Calculated properties

DFT-PBEsol gives the point defect Si_Al (site 4 of 6) in monoclinic Ru2NiAgAl6 [C2, #5] (1 in 18) a density of states N(E) averaged over approximately E_F ± 0.4 eV of 0.302 states/eV per atom.
DFT-r2SCAN gives a vanadium-on-Nb substitution (site 2 of 3) in orthorhombic ordered Ta0.25Nb0.75N [Pmm2, #25] (8.33% V) a density of states N(E) averaged over approximately E_F ± 0.4 eV of 0.195 states/eV per atom.
DFT-HSE06 gives the point defect N_C (next to 4 Si) in trigonal ordered Ge0.5Si2.5C [P3m1, #156] (1 in 8) a density of states N(E) averaged over approximately E_F ± 0.4 eV of 0.128 states/eV per atom.
DFT (LDA) gives the point defect Sb_Sn (7-fold site) in cubic Co3Sn7 [Im-3m, #229] (1 in 28) a density of states N(E) averaged over approximately E_F ± 0.4 eV of 0.508 states/eV per atom.
SCAN predicts that the neutral point defect V_Nb in 2H-NbSe2 (24-atom cell) has a density of states N(E) averaged over approximately E_F ± 0.4 eV of 0.573 states/eV per atom.
DFT-PBEsol predicts that tetragonal Sc2Rh4ZnGa [P4/mmm, #123] has a density of states N(E) averaged over approximately E_F ± 0.4 eV of 0.341 states/eV per atom.
DFT-PBEsol predicts that the point defect In_Zn in tetragonal MnNi3Zn2 [P4/mmm, #123] (1 in 8) has a density of states N(E) averaged over approximately E_F ± 0.4 eV of 0.580 states/eV per atom, a spin polarization near the Fermi level of -4.48 %, a total magnetic moment per cell of 17 μ_B and a largest on-site spin moment of 3.332 μ_B.
AM05 gives Au7AgIn2Sn2 [C2/m] a density of states N(E) averaged over approximately E_F ± 0.4 eV of 0.368 states/eV per atom.
DFT-PBEsol predicts that the point defect Lu_Mo in hexagonal MoIr3 [P63/mmc, #194] (1 in 6) has a density of states N(E) averaged over approximately E_F ± 0.4 eV of 0.539 states/eV per atom.
DFT-PBEsol gives the neutral point defect V_Si (site 2 of 3) in tetragonal Zr2Pt3PdSi4 [P-4m2, #115] (40-atom cell) a density of states N(E) averaged over approximately E_F ± 0.4 eV of 0.472 states/eV per atom.
r2SCAN+rVV10 gives tetragonal NbRu2Pt [P4/mmm, #123] a density of states N(E) averaged over approximately E_F ± 0.4 eV of 0.717 states/eV per atom.
DFT-r2SCAN gives tetragonal Ta3W [P4/mmm, #123] a density of states N(E) averaged over approximately E_F ± 0.4 eV of 1.038 states/eV per atom, a shear modulus (VRH average) of 74.26 GPa, a modulus of elasticity (Hill average) of 201.0 GPa, a Poisson's ratio (Voigt–Reuss–Hill average) of 0.353, an isotropic aggregate V_P of 4.345 km s⁻¹ and a v_t (polycrystal) of 2.069 km s⁻¹.
DFT-HSE06 gives hexagonal MgCu5 [P6/mmm, #191] a density of states N(E) averaged over approximately E_F ± 0.4 eV of 0.265 states/eV per atom.
DFT-HSE06 predicts that a neutral Nb-on-Ti antisite (next to 6 Al, 2 Nb and 6 Ti) in Ti3Nb2Al2 [R-3m] (28-atom cell) has a density of states N(E) averaged over approximately E_F ± 0.4 eV of 0.760 states/eV per atom.
WC predicts that tetragonal MgLa2Al7 [P-4m2, #115] has a density of states N(E) averaged over approximately E_F ± 0.4 eV of 0.467 states/eV per atom.
r2SCAN+rVV10 predicts that In substituting for Zr (6-fold site) in hexagonal ZrO [P-62m] (1 in 18) has a density of states N(E) averaged over approximately E_F ± 0.4 eV of 0.177 states/eV per atom.
DFT-PBEsol predicts that hexagonal TiO [P-62m, #189] (remark: doubtful: the average over energy may be far from the value at the Fermi level itself, and can even change the other way) has a density of states N(E) averaged over approximately E_F ± 0.4 eV of 0.260 states/eV per atom.
r2SCAN+D3(BJ)+SOC gives hexagonal Ti6Ga2C [P-62m, #189] a density of states N(E) averaged over approximately E_F ± 0.4 eV of 0.765 states/eV per atom.
DFT-r2SCAN gives the neutral point defect V_S (6-fold site) in trigonal Nb6SnS8 [P-3, #147] (30-atom cell) (remark: doubtful) a density of states N(E) averaged over approximately E_F ± 0.4 eV of 0.227 states/eV per atom.
DFT (LDA) predicts that a neutral Cu vacancy in Cu3AsS4 [P-43m] (32-atom cell) has a density of states N(E) averaged over approximately E_F ± 0.4 eV of 0.460 states/eV per atom.
DFT-r2SCAN predicts that the point defect Ru_Al (site 2 of 3) in hexagonal MoAl5 [P6322, #182] (1 in 40) has a density of states N(E) averaged over approximately E_F ± 0.4 eV of 0.253 states/eV per atom.
DFT-r2SCAN predicts that the neutral point defect Rh_Pd in rhombohedral Sc4Rh2PdZn [R-3m, #166] (32-atom cell) has a density of states N(E) averaged over approximately E_F ± 0.4 eV of 0.534 states/eV per atom.
DFT-HSE06 gives a neutral Pd vacancy (site 4 of 4) in Hf2ZrPd9 [P4/mmm] (24-atom cell) (remark: doubtful: the average over energy may be far from the value at the Fermi level itself, and can even change the other way) a density of states N(E) averaged over approximately E_F ± 0.4 eV of 0.334 states/eV per atom.
DFT-PBEsol gives the point defect Gd_Y in tetragonal LaYRu2Si2 [P4mm, #99] (1 in 4) a density of states N(E) averaged over approximately E_F ± 0.4 eV of 0.681 states/eV per atom, a spin polarization near the Fermi level of -1.93 %, a total magnetic moment per cell of 7.338 μ_B and a largest on-site spin moment of 7.021 μ_B.